First-principles data

crystal, space group, case, method, volume [Å³/atom]
Cu2CdSnTe4, I-42m, -1.6% uniaxial strain along [001], DFT (PBEsol), 29.3